Simulation summary

Calculations on C-type lutetium disilicate with HSE06 yield a mean electron mass of 0.47 electron masses.
With PET-OMat-S (machine-learned potential), we obtain for Rh4Co2In2BC (space group I4/mmm) a shear modulus (Hill average) of 83.53 GPa, a Young's modulus (Hill average) of 218.7 GPa, an elastic constant C11 of 302.0 GPa, an elastic constant C12 of 173.1 GPa, an elastic constant C13 of 118.6 GPa and an elastic constant C33 of 299.0 GPa.
Calculations on Sc4SeS4 (space group C2/m) with r2SCAN yield an energy of formation of -2.13 eV per atom.
With revPBE0, we obtain for BeZnSe2 (space group Pmc2_1) a calculated band gap of 4.21 eV.